Simulation summary

* In3AlAs4 (P-43m), B on As's site, an ordered alloy: r2SCAN+rVV10 with HSE06 band edges (remark: spin-orbit coupling matters here, and is left out) (2-/1-) double acceptor level above the valence band 0.48 eV, (2-/1-) double acceptor level below the conduction band 0.55 eV
* gas-phase reaction La(vinyl)3 → LaH(vinyl)2 + C2H2: transition-state theory on ωB97M-V//PBE0-D3(BJ) (remark: not checked against measurements; the saddle lies below the separated products) log10[k∞(200 °C)/s⁻¹] -4.6, log10[k∞(300 °C)/s⁻¹] -0.9, log10[k∞(400 °C)/s⁻¹] 1.3
* CNH* dissociation into NH* and C* on Ir(111): RPBE//rev-vdW-DF2 intrinsic activation energy of the surface step, from the adsorbed reactant 2.21 eV
* wurtzite GaN, interstitial Ni (Niᵢ): r²SCAN Q_Bader(Ni), q = +2 0.87 e, Q_Bader(Ni), q = +1 0.43 e, Q_Bader(Ni), q = 0 0.08 e
* Ga(CH3)3 adsorbed on the clean GaAs(110) surface, coverage 0.74 per nm², reacted: split into GaC2H6 (on As) and CH3 (on Ga), 1 Ga-C bond opened: ωB97M-V//r2SCAN+rVV10 (remark: the same calculation in r2SCAN+rVV10 missed its lab check; other products may be lower) adsorption energy with surface reaction, referenced to the gas-phase molecule (exothermic negative) -1.48 eV
* OH-terminated amorphous SiO₂ (4.1 OH nm⁻²), reaction C5H9O2* + H2 → tBuCOOH + H* at a full inhibitor layer of pivalic acid (bound by tBuCOOH + OH* → C5H9O2* + H2O; 2.8 per nm²), 1.45 nm² cell, gas at 10 Pa: transition-state theory on HSE06-D3(BJ)//r2SCAN+rVV10 (remark: r2SCAN+rVV10 missed its lab check on layers' densities and losses; one patch of a glass that a learned potential made; the slab has a lower form) Arrhenius activation energy of the reaction from the adsorbed state at 250 °C 1.89 eV, log10 of the forward rate constant from the adsorbed state (s⁻¹) at 250 °C -8.4, base-10 logarithm of the reverse rate coefficient in s⁻¹ at 250 °C 0.7, log10 of the reaction probability per impingement at T = 250 °C -20.6
* OH-terminated amorphous HfO₂ (6.7 OH nm⁻²), reaction [C5H7O2]* + Hf(MeCp)2Me(OMe) → Me* + [C5H7O2]Hf(MeCp)2(OMe)* (Hf(MeCp)2Me(OMe) = methoxo(methyl)bis(methylcyclopentadienyl)hafnium) at a full inhibitor layer of acetylacetone (enol) (bound by Hacac + OH* → C5H7O2* + H2O; 3.3 per nm²), 1.19 nm² cell, gas at 10 Pa: transition-state theory on r2SCAN+rVV10 (remark: not checked against measurements; a product has no bond to the surface, and might desorb; an unconfirmed saddle; one patch of a glass that a learned potential made; the product can fall back, so it assumes a further step that takes 1 s; with estimated vibrations) log10 of the site-normalised net rate (s⁻¹) at 150 °C, parallel reactions not considered -21.3, log10 of the site-normalised net rate (s⁻¹) at 250 °C, parallel reactions not considered -18.2, log10 of the site-normalised net rate (s⁻¹) at 350 °C, parallel reactions not considered -17.7
* the aqueous cleavage of the Si-O bond of Si(OH)F2-OSi(OH)3 (a cluster model of SiO2) by water (helped by H3PO4), 3 further explicit waters, etchant at 1 mol/L, associative path: ωB97M-V/C-PCM//B3LYP-D4 (remark: this method missed its lab check) G_rel of the 4th TS (Si–O bond-breaking step, 25 °C, separated reactants as reference) 67.3 kJ/mol, G(product complex) − G(separated reactants) at 25 °C 18.7 kJ/mol
* CH₃C(O)CC(CH)O(ads) on Mo(110): rev-vdW-DF2 (remark: this method missed its lab check) formation energy relative to CH₄(g), H₂O(g) and H₂(g) 3.40 eV
* amorphous oxide with a metal composition of In:Ga:Zn = 1:1:2, Zn atom (bonded to 3 O; to 4 O without the defect; 3.16 Å from the defect) at interstitial H (charge +1; as a hydroxyl; nearest metals Zn at 2.3 Å, In at 2.5 Å, Zn at 2.6 Å, In at 2.7 Å and Zn at 3.2 Å): HSE06 on r2SCAN geometries (remark: such values missed their lab check; a learned potential made the glass) nuclear quadrupole coupling constant C_Q of ⁶⁷Zn 55.7 MHz
* free pair of neutral sulfur and hafnium atoms, lowest electronic state found, head-on collision, by centre-of-mass energy: scalar-relativistic Hartree-Fock (remark: not checked against measurements; lacks spin-orbit coupling, which matters here) classical turning point at 1 eV 1.752 angstrom, classical turning point at 3 eV 1.690 angstrom, classical turning point at 10 eV 1.550 angstrom, classical turning point at 30 eV 1.341 angstrom, classical turning point at 100 eV 1.056 angstrom, classical turning point at 300 eV 0.813 angstrom
* bare W(110) vs. amorphous Si₃N₄ (4.3 nm⁻² NH₂, 4.3 nm⁻² NH), initial uptake of tetrakis(dimethylamido)hafnium after the inhibitor trimethylamine (100 Pa; a full layer wherever it stays), precursor at 10 Pa: transition-state theory on optB88-vdW//r2SCAN+rVV10 (no better than guessing on published processes) (remark: r2SCAN+rVV10 missed its lab check on sticking probabilities; first steps on ideal surfaces, not a film's selectivity; one patch of a glass that a learned potential made; the slab has a lower form; this approach missed its lab check on selectivity; uptake on W(110) may be too high) log10 of the W(110)/Si₃N₄ uptake rate ratio at 150 °C -12.4, log10 of the W(110)/Si₃N₄ uptake rate ratio at 250 °C -10.4, log10 of the W(110)/Si₃N₄ uptake rate ratio at 350 °C -8.7
* a Si dangling bond (backed by three N) with P in place of the Si near the interface of SiO2 on Si3N4, 2.0 Å into the amorphous Si3N4 from interface 1: HSE06 (remark: one site in one model; the glass itself may hold the carrier; this method missed its lab check) Fermi level above the amorphous Si₃N₄ VBM at which charge states +1 and 0 have equal formation energy 0.19 eV
* amorphous InGaZnO4 of low density (5.53 g/cm³), O atom (bonded to 2 In and 1 Zn at 2.03 to 2.07 Å), defect-free, quenched sample 4: r²SCAN (remark: such values missed their lab check; a learned potential made the glass) C_Q(¹⁷O) 4.94 MHz, asymmetry parameter of the nuclear quadrupole interaction 0.30
* amorphous oxide with a metal composition of In:Ga:Zn = 2:3:1, 12 Zn atoms, defect-free, quenched sample 2: LAK on r2SCAN geometries (remark: such values missed their lab check; a learned potential made the glass) ⁶⁷Zn C_Q magnitude averaged over all sites 22.1 MHz, mean absolute value of C_Q (e²qQ/h) for ⁶⁷Zn in the 9 ZnO4 polyhedra 20.7 MHz, mean absolute value of C_Q (e²qQ/h) for ⁶⁷Zn in the 3 ZnO5 polyhedra 26.4 MHz
* gas-phase reaction Ti(OMe)4 → Ti(OMe)3 + OMe: CCSD(T)//PBE0-D3(BJ) (remark: not checked against measurements) bond dissociation energy at 298 K (as an enthalpy) 396.4 kJ/mol
* a-In₂O₃, O atom (bonded to 4 In; 2.90 Å from the defect) at an O vacancy (charge 0; the missing O was bonded to 3 In; nearest metals In at 1.5 Å, In at 1.8 Å, In at 3.0 Å, In at 3.6 Å and In at 3.7 Å): r²SCAN (remark: not checked against measurements; a learned potential made the glass; with the core hole its sign may differ) initial-state ΔBE(O 1s) vs. the O mean in the defect-free film -0.01 eV, initial-state contribution to the O 1s binding energy shift, referenced to the same atom with no defect present -0.08 eV
* a C vacancy near the interface of SiO2 on 4H-SiC(1-100), 5.6 Å into the 4H-SiC from interface 1, at a site bonded to 4 Si: HISS (remark: one site in one model; not converged with the cell's size; an unsure charge correction; the same calculation in HSE06 missed its lab check) effective electron correlation energy, U_eff, of the defect in charge state -1 -0.50 eV, effective electron correlation energy, U_eff, of the defect in charge state -2 0.28 eV, effective electron correlation energy, U_eff, of the defect in charge state -3 0.19 eV
* amorphous Ga-Zn mixed oxide with a molar Ga-to-Zn ratio of 1:2, Zn atom (neighbours O at 1.95, 2.04, 2.06 and 2.08 Å; nearest metal Zn at 2.92 Å; 4.07 Å from the defect) at an O vacancy holding one H (charge 0; as H on metal; the missing O was bonded to 4 Zn; nearest metals Zn at 1.7 Å, Zn at 2.0 Å, Zn at 2.3 Å, Zn at 2.7 Å and Zn at 3.2 Å): HSE06 on r2SCAN geometries (remark: not checked against measurements; a learned potential made the glass; it may ionize in a larger cell; the isotropic part lacks core polarization; this form is never the stable one in HSE06) a_iso(⁶⁷Zn) 12.3 MHz, smallest-magnitude principal component of the zinc-67 hyperfine interaction 9.1 MHz, ⁶⁷Zn HFC tensor principal value of intermediate magnitude 12.0 MHz, ⁶⁷Zn hyperfine principal value (largest in magnitude) 15.8 MHz
* gas-phase dissociation ScCl2(OEt) → ScCl2 + OEt: CCSD(T)//ωB97X-D3(BJ) (remark: not checked against measurements; a structure keeps a stray imaginary mode) bond cleavage energy at 0 K 5.53 eV
* SiH₂F₂ on the silicon-terminated (021) surface of C49-phase TiSi₂ (lattice parameters a < c < b): rev-vdW-DF2 (remark: some starts fell apart, so it may be short-lived) nearest-neighbour Si_ads–Ti_surf distance 3.05 angstrom, nearest-neighbour H_ads–Ti_surf distance 1.89 angstrom, longest intra-adsorbate F-Si bond length 1.61 angstrom, longest intra-adsorbate Si-H bond length 1.54 angstrom
* Sc₄NCl₆ (Pbam, No. 55), r2SCAN structure, axes c < a < b: PBEsol ballistic conductance per unit area across the (111) plane 0.256 ×10¹⁵ S/m²
* wurtzite-structure AlN containing 4.17 at.% calcium and 4.17 at.% tin relative to total cations, stress-free, one quasi-random Al44Ca2Sn2N48 cell: PBEsol (remark: not checked against measurements) lattice constant a 3.155 angstrom, lattice parameter c 5.038 angstrom
* NaTaO₃ with the perovskite structure, (001) film at 0% biaxial strain, space group Pnma, pseudocubic axes a ≤ b, single domain at 0 K and fixed strain: LDA (remark: the same calculation in r2SCAN+rVV10 missed its lab check; the soft mode is very sensitive to the pseudopotentials) smallest principal component of the static permittivity tensor 95.2, intermediate principal static dielectric constant 111, static relative permittivity ε_r (maximum principal value) 122